Compound & Case & Functional & Remark & ¹⁷⁷Hf Fermi contact hyperfine interaction [MHz] & Axial part (A∥ − A$_{iso}$)/2 of the ¹⁷⁷Hf hyperfine tensor [MHz] \\
\hline
monoclinic HfO$_2$ & interstitial Li atom, charge 0, spin 1/2, about C1 symmetry, nucleus: Hf with 7 O at 2.05 to 2.26 Å, 5.62 Å from the atom with the most spin & PBEsol on HSE06 geometries & hardly checked against measurements for such a metal; this charge is never the stable one; the orbital term is left out, and may be large; the isotropic part lacks core polarization & 17.4 & -0.53 \\